DFT results

We ran sX-LDA on a substitutional sulfur impurity at the tellurium site (site 2 of 2) in BaAg₂Te₂ (Pnma) (1 in 16) and found that its computed max. energy gap near E_F is 1.218 eV and its computed occupied-unoccupied gap is 1.218 eV.

We ran vdW-DF3-opt2 on a substitutional yttrium impurity at the lanthanum site (site 4 of 4) in Ba₃La₄O₉ (R3) (1 in 8) and found that its computed max. energy gap near E_F is 2.845 eV and its computed occupied-unoccupied gap is 2.845 eV.

We ran r2SCAN on a substitutional calcium impurity at the barium site (8-fold site) in dibarium titanate (P2₁/c) (1 in 8) and found that its computed max. energy gap near E_F is 4.683 eV and its computed occupied-unoccupied gap is 4.683 eV.

We ran HISS on a neutral Co-on-La antisite in Ba2La2CoTe2O12 (R-3) (38-atom cell) (remark: doubtful) and found that its computed max. energy gap near E_F is 1.092 eV.

We ran HSE06 on a substitutional vanadium impurity at the silicon site in stannite Cu₂ZnSiTe₄ (1 in 4) (remark: doubtful: the moment doesn't fit the electron count, so bands are partly filled on this k-mesh) and found that its computed max. energy gap near E_F is 0.959 eV, its computed occupied-unoccupied gap is 0.000 eV, its M_tot per cell is 1.497 Bohr magnetons and its maximum local spin moment is 2.074 Bohr magnetons. Measurements on undoped Cu2ZnSiTe4 (stannite, I-42m) find a band gap of 1.47 eV (300 K, direct).

When a substitutional phosphorus impurity at the oxygen site (site 2 of 3) in ScAu₃O₆ (P1̄) (5.56% P) is calculated with DSH, the computed max. energy gap near E_F is 2.028 eV, the computed occupied-unoccupied gap is 2.028 eV, the M_tot per cell is 1 Bohr magnetons and the maximum local spin moment is 0.417 Bohr magnetons.

We ran HSE06 on Mo substituting for In in InSiTe3 (P-31m) (1 in 6) and found that its computed max. energy gap near E_F is 0.846 eV, its computed occupied-unoccupied gap is 0.846 eV, its M_tot per cell is 3 Bohr magnetons and its maximum local spin moment is 2.487 Bohr magnetons.

When a neutral missing iron atom (site 2 of 3) in Ti₂Fe₃As₂ (R3m) (28-atom cell) is calculated with HSE06, the computed max. energy gap near E_F is 0.517 eV and the computed occupied-unoccupied gap is 0.000 eV.